Simulation summary

crystal; space group; case; theory; remark; hole effective mass (harmonic mean over directions) [m_e]
Zr3Si3N8; No. 146; (0001)-plane biaxial strain: -3%; LDA; -; 1.543
TaP2VO10; Amm2; -; GGA-PBEsol; -; 1.288
NaLaScNbO6; No. 12; under uniaxial strain of +3% in the [100] direction, other dimensions fixed; r²SCAN; doubtful; 3.622
Sn3ZnO4; No. 12; -; rev-vdW-DF2; -; 1.194